thermal MoSi2 ALD cycle MoF5/purge/SiH3N(CH3)2/purge on Si-terminated hex-MoSi2(10-11), doses: 10 Pa for 2 s then 100 Pa for 10 s, with 5 s purges by a mean-field microkinetic model on rev-vdW-DF2 (worse than guessing on published processes) (remark: this model missed its lab check; saturation is unsure, as dense layers rebuild the surface; no growth of MoSi2, with solid C favoured; that may be false, as this functional puts deposition too far uphill; the outcome rests on a by-product's vapour pressure, which is very unsure) => net growth per cycle (GPC) of Mo at 100 °C 0.00 atoms/nm², net growth per cycle (GPC) of Si at 100 °C 0.00 atoms/nm²
thermal ALD, film: Mo5Si3, starting surface: Mo5Si3(110), Si-terminated, pulse sequence: MoCl4, SiH2Cl2, doses: 10 Pa for 2 s then 100 Pa for 10 s, with 5 s purges by a mean-field microkinetic model on optB88-vdW//rev-vdW-DF2 (worse than guessing on published processes) (remark: this model missed its lab check; some by-products' volatility is assumed; no growth of Mo5Si3; that may be false, as this functional puts deposition too far uphill) => net growth per cycle (GPC) of Mo at 100 °C 0.00 atoms/nm², net growth per cycle (GPC) of Si at 100 °C 0.00 atoms/nm², net growth per cycle (GPC) of Mo at 200 °C 0.00 atoms/nm², net growth per cycle (GPC) of Si at 200 °C 0.050 atoms/nm²